Within DFT-r2SCAN, the (010) In2Mg5 surface (Ibam) (half a plane of Mg termination above Mg and In) is found to have an isotropic surface stress f (tensile positive) of 0.4 N/m.

Within DFT-r2SCAN, the (0001) Ga5Sr6N surface (R-3c) (3 Ga termination above 3 Sr) is found to have an electron work function of 4.8 eV.

Within DD-RSH-CAM, O vacancy in Cd2(SO4)(OH)2 (C2/c) (site 8f at 0.18 0.13 0.8) (remark: further charges may be stable) is found to have a transition level ε(0/2+) measured from the VBM of 3.88 eV and a transition level ε(0/2+) measured down from the CBM of 3.04 eV.

Within DFT-HSE06, In on Zn's site next to Sn on Zn's site in wurtzite ZnO (P63mc) is found to have an E_bind for p-type limit, EF = Ev (positive means attraction) of -0.87 eV, an E_bind for EF = Ev + Eg/2 (positive means attraction) of -0.87 eV, an E_bind for n-type limit, EF = Ec (positive means attraction) of 0.07 eV and an E_bind for neutral defects (positive means attraction) of 0.07 eV.